First-principles data

compound, case, theory, remark, mean size of the quadrupole coupling C_Q of ⁷¹Ga (over all) [MHz], mean size of the quadrupole coupling C_Q of ⁷¹Ga (over the 20 bonded to 4 O) [MHz], mean size of the quadrupole coupling C_Q of ⁷¹Ga (over the 4 bonded to 5 O) [MHz]
a-Ga-Zn-O (cation ratio Ga:Zn = 1:2), "24 Ga atoms, defect-free, quenched sample 6", r²SCAN, such values missed their lab check; a learned potential made the glass, 15.7, 15.3, 17.3